First-principles data

* TlBiSe$_{2}$ (R-3m): r2SCAN+rVV10 energy of formation -0.51 eV per atom
* AgCuI$_{2}$ (I-42d): r2SCAN+rVV10 energy of formation -0.20 eV per atom
* Al$_{2}$B$_{5}$ (C2/m): r²SCAN energy of formation -0.03 eV per atom
* SrInAlO4 (P212121): r²SCAN energy of formation -2.71 eV per atom
* SrMg$_{4}$O$_{5}$ (Pmmn): r²SCAN energy of formation -2.91 eV per atom
* Ca$_{3}$CTe (I4/mmm): r²SCAN energy of formation -0.61 eV per atom
* Cu2Mo2S5 (P21/c): r2SCAN+rVV10 energy of formation -0.69 eV per atom
* FeNbO$_{2}$F$_{4}$ (P1): r2SCAN+U+rVV10 energy of formation -2.84 eV per atom
* Sn$_{3}$SbAs (P3m1): r2SCAN+rVV10 energy of formation -0.01 eV per atom
* Zn2KPo2 (P2/c): r²SCAN energy of formation -0.51 eV per atom
* W$_{2}$MoN$_{5}$ (Cm): r²SCAN energy of formation -0.32 eV per atom
* LuGa$_{3}$O$_{6}$ (C2/c): r²SCAN energy of formation -2.49 eV per atom
* Fe$_{5}$S$_{8}$ (P2): r2SCAN+rVV10 energy of formation -0.39 eV per atom
* Sc$_{3}$O$_{4}$ (P-3): r²SCAN energy of formation -3.60 eV per atom
* LaAu$_{2}$InO$_{4}$ (P-1), no spin: r²SCAN energy of formation -1.75 eV per atom
* Ba$_{2}$Mg$_{3}$O$_{5}$ (Pmmm): r²SCAN energy of formation -2.84 eV per atom
* Sr$_{2}$SnWO$_{6}$ (P-1): r²SCAN energy of formation -2.62 eV per atom
* ZnFeAl$_{2}$Te$_{6}$ (P1): r2SCAN+rVV10 energy of formation -0.32 eV per atom
* BaSrIn$_{2}$Se$_{5}$ (I4/mcm): r²SCAN energy of formation -1.28 eV per atom
* HfW4C5 (R-3m): r²SCAN energy of formation -0.14 eV per atom
* Cu$_{2}$Se (C2/m): r2SCAN+rVV10 energy of formation -0.09 eV per atom [measured: Cu2Se (α): formation enthalpy -59.3 kJ/mol (298.15 K, direct synthesis calorimetry)]
* AuInHfO5 (P21): r2SCAN+rVV10 energy of formation -2.08 eV per atom
* LuMoO$_{3}$ (Immm): r²SCAN energy of formation -2.80 eV per atom
* ScTiMn$_{2}$Ge$_{2}$ (P-62m): r²SCAN energy of formation -0.61 eV per atom
* Zn2CrS4 (Pmn21): r2SCAN+rVV10 energy of formation -0.84 eV per atom
* RbSmGaH$_{7}$ (P2/c): r²SCAN energy of formation -0.32 eV per atom
* Ca$_{3}$N$_{2}$ (C2/m): r²SCAN energy of formation -0.91 eV per atom [measured: Ca3N2 (Ia-3): formation enthalpy -0.895 eV/atom]
* Ru$_{3}$Au$_{5}$ (Pmn2$_{1}$): r²SCAN energy of formation 0.05 eV per atom
* Ru$_{3}$Ge (P6$_{3}$/mmc): r²SCAN energy of formation 0.12 eV per atom
* NaYSn (P4/nmm): r²SCAN energy of formation -0.54 eV per atom
* Hf$_{2}$TiO$_{6}$ (P-1), no spin: r²SCAN energy of formation -3.63 eV per atom
* Ba4Fe5Ga3O16 (P1): HSE energy of formation -2.22 eV per atom